Calculated properties

optB88-vdW//r²SCAN+rVV10 predicts that the reaction [C2H5O]* + Hf(NMe2)4 → NMe2* + [C2H5O]Hf(NMe2)3 (Hf(NMe2)4 = tetrakis(dimethylamido)hafnium) at a full inhibitor layer of ethanol (bound by EtOH → C2H5O* + ½ H2; 5.9 per nm²) on Mo (110), bare (1.54 nm² supercell) (remark: not checked against measurements) has an E(adsorbed products) − E(separated reactants) of -0.20 eV.

r²SCAN+rVV10//rev-vdW-DF2 predicts that SiI2N(C(CH3)(NCH(CH3)2))(CH(CH3)2)* decomposition to SiI2* and iPr-amd* on CoSi(100) with Co/Si termination (iPr-amd: N,N'-diisopropylacetamidinate) (remark: not checked against measurements; the slab's lower magnetic state isn't used) has a ΔE_rxn (species adsorbed separately) of -1.20 eV.

optB88-vdW//r²SCAN+rVV10 predicts that the reaction N-H* + SiH3Cl → N-SiH3* + HCl on amorphous Si2N2O functionalized with NH2 at 1.7/nm², OH at 3.4/nm² and NH at 3.4/nm² (1.18 nm² supercell) (remark: not checked against measurements; its edge-sharing tetrahedra may be unusually reactive; one patch of a glass that a learned potential made; the adsorbed by-product has given its proton to another atom; the slab has a lower form) has an E(adsorbed products) − E(separated reactants) of -0.60 eV and a byproduct desorption energy, E_des of 0.94 eV.

optB88-vdW//rev-vdW-DF2 gives the reaction CCHCHCHC* + O* → CCHCCHC* + OH* on Ru(0001) (remark: not checked against measurements) a ΔE_rxn (species adsorbed separately) of 1.40 eV.

optB88-vdW//rev-vdW-DF2 predicts that the dissociation of Al(CH3CH(CH2)CH3)I* into Al(CH3CH(CH2)CH3)* and I* on Al/Sc-terminated Al3Sc(111) (remark: this method puts whole depositions too far uphill) has a ΔE_rxn (species adsorbed separately) of -0.06 eV.

r²SCAN+rVV10 gives the reaction MoO2Cl2 → MoO2Cl* + Cl* (dissociative adsorption) on Rh(111) surface, no adsorbates or surface termination groups (0.99 nm² surface cell) (remark: not checked against measurements; r2SCAN+rVV10's magnetism here may be an artefact) a product energy referenced to the separated reactants of -3.09 eV and an E_rxn at the most stable site found (product vs. separated reactants) of -3.24 eV.

optB88-vdW//r²SCAN+rVV10 gives the reaction MoCl5 → MoCl4* + Cl* at a full inhibitor layer of acetylacetone (enol) (bound by Hacac + OH* → C5H7O2* + H2O; 2.0 per nm²) on amorphous TiO2 with 4.1 OH per 100 Å² of surface (1.46 nm² supercell) (remark: not checked against measurements; in the adsorbed product the ligand only bridges to the surface; one patch of a glass that a learned potential made) an E(adsorbed products) − E(separated reactants) of -1.57 eV.

rev-vdW-DF2 gives the loss of one F atom from adsorbed RhF3 to the Al/Rh-terminated RhAl(110) surface, leaving RhF2* and F* (remark: this method puts whole depositions too far uphill) a ΔE_rxn (species adsorbed separately) of -0.90 eV.